[PET-OMat-S (machine-learned potential)] K₆ZnSe₄ (P6₃mc): enthalpy of formation = -1.09 eV/atom
[r2SCAN+SOC] HfZr₄Se₁₀ (R3̄m), (0001)-oriented surface, t_film = 15.0 Å: density of states within about 0.2 eV of the Fermi energy = 0.165 states/eV per atom